DFT results

## Cd5HgSe4Te2 (P3m1), uniaxially strained by +4.5% along [11-20]
GAM results
lowest optical phonon frequency at Γ (imaginary shown as negative): 16.37 cm-1

## In2PAs (P3m1), +2.4% biaxial strain in the (0001) plane
SevenNet-0 (machine-learned potential) results
lowest optical phonon frequency at Γ (imaginary shown as negative): 38.42 cm-1

## Hg2Zn3S3Se2 (R3m)
r2SCAN meta-GGA results
lowest optical phonon frequency at Γ (imaginary shown as negative): 20.24 cm-1
lattice thermal conductivity (κ_xx + κ_yy + κ_zz)/3 at 300 K: 1.147 W m⁻¹ K⁻¹
lattice thermal conductivity κ_⊥ (normal to c) at 300 K: 1.544 W m⁻¹ K⁻¹
isotopically pure lattice thermal conductivity κ_pure at 300 K, averaged over x, y and z: 1.165 W m⁻¹ K⁻¹

## A15 V3Ge (Pm-3n), -1.5% uniaxial strain along [001]
HSE06 hybrid DFT results
lowest optical phonon frequency at Γ (imaginary shown as negative): 111.9 cm-1

## Ba2CuAuO4 (P4/mmm), -3% isotropic strain within the (100) plane
HSE06 hybrid DFT results
remark: doubtful: the cells may be in different spin or electronic states, so their differences needn't come from the stated change
lowest optical phonon frequency at Γ (imaginary shown as negative): 76.14 cm-1

## Ga3Al2AsSb4 (Imm2), uniaxially strained by -1.5% along [010]
PET-OMat-S (machine-learned potential) results
lowest optical phonon frequency at Γ (imaginary shown as negative): 45.15 cm-1

## Sn2Se3 (R-3m)
optB88-vdW results
lowest optical phonon frequency at Γ (imaginary shown as negative): 44.31 cm-1

## Co2NiAl3 (C2/m)
HSE06 hybrid DFT results
lowest optical phonon frequency at Γ (imaginary shown as negative): 168.9 cm-1

## BaRhGa (P4/nmm)
MACE-MPA-0 (machine-learned potential) results
remark: doubtful: it relaxed to a cell whose proportions differ from the given one's by over 8%
lowest optical phonon frequency at Γ (imaginary shown as negative): 55.11 cm-1

## Cl (Cmce), at 2 GPa
optB86b-vdW results
lowest optical phonon frequency at Γ (imaginary shown as negative): 57.55 cm-1

## tetragonal zircon BVO (I41/amd), uniaxially strained by -0.8% along [100]
MACE-MPA-0 (machine-learned potential) results
lowest optical phonon frequency at Γ (imaginary shown as negative): 71.61 cm-1

## LaTlSSe (P-6m2)
GGA-PBEsol results
lowest optical phonon frequency at Γ (imaginary shown as negative): 34.11 cm-1
average high-frequency dielectric constant: 7.721
long-wavelength refractive index n_∞ averaged over polarisation directions: 2.779
extraordinary minus ordinary refractive index: 0.047

## Al4NP3 (Amm2), at 4 GPa
r2SCAN meta-GGA results
lowest optical phonon frequency at Γ (imaginary shown as negative): 102.6 cm-1

## TaMo5 (Cmmm), +1% isotropic strain within the (001) plane
GGA-PBEsol results
lowest optical phonon frequency at Γ (imaginary shown as negative): 160.9 cm-1

## LaTiAs (P4/nmm)
HSE06 hybrid DFT results
lowest optical phonon frequency at Γ (imaginary shown as negative): 88.69 cm-1

## In4SSe (C2/m)
GGA-PBEsol results
lowest optical phonon frequency at Γ (imaginary shown as negative): 36.59 cm-1